Calculated properties

crystal, system, method, remark, result
β-Si₃N₄ (10-10) surface without adsorbates, "surface N atom (bonded to 3 Si, and to Al of the adsorbate; 0.1 Å below the adsorbate-free surface's top heavy atom) beside reacted AlMe3 (split into CH3Al (on N) and 2 × CH3 (on Si)), adsorbate coverage of 0.76 per nm²", HSE06 ΔSCF on r2SCAN+rVV10 geometries, "its lab check passed, but had no case like this; other products may be lower", binding energy E_b of the nitrogen 1s level with respect to the vacuum level of the surface without adsorbates (calibrated to one measured line) 404.28 eV; N 1s core-level shift with respect to the substrate line 0.69 eV
AlN(0001) surface with three F atoms per four surface Al atoms, "N atom (bonded to 2 C and Hf, and to Al of the surface; one of 2 alike) of intact adsorbed Hf(NMe2)4, adsorbate coverage of 1.00 per nm²", HSE06 ΔSCF on r2SCAN+rVV10 geometries, "its lab check passed, but had no case like this; the slab has an unscreened polarization field; partly dissociated, with a bond stretched by over 18%; the slab's own field lowers the top's lines by roughly 0.55 eV against the substrate's; a bond of the surface opens", binding energy E_b of the nitrogen 1s level with respect to the vacuum level of the surface without adsorbates (calibrated to one measured line) 404.73 eV; N 1s core-level shift with respect to the substrate line 1.25 eV
"fluorinated monoclinic HfO2(001), with 7.6 bridging F per nm²", "N atom (bonded to 3 F, and to Hf of the surface) of intact adsorbed NF3, coverage 0.95 per nm²", HSE06 ΔSCF on r2SCAN+rVV10 geometries, "its lab check passed, but had no case like this; one of several forms of this termination; the surface is metastable, as it has a lower form; at best metastable, as a reacted form is lower; less sure, as electrons probably drifted into a level that the hole pulls down", binding energy E_b of the nitrogen 1s level with respect to the vacuum level of the surface without adsorbates (calibrated to one measured line) 414.10 eV
α-cristobalite SiO₂(101) surface with 4.9 NH₂ groups per nm², "surface N atom (bonded to H, and to C of the adsorbate; 2.0 Å above the adsorbate-free surface's top heavy atom) beside reacted CO (turned into CH2NO (with NH2 from the slab, on Si)), adsorbate coverage of 0.61 per nm²", r2SCAN ΔSCF on r2SCAN+rVV10 geometries, "its lab check passed, but had no case like this; one of several forms of this termination; the surface is metastable, as it has a lower form; other products may be lower; less sure, as electrons probably drifted into a level that the hole pulls down", binding energy E_b of the nitrogen 1s level with respect to the vacuum level of the surface without adsorbates (calibrated to one measured line) 402.98 eV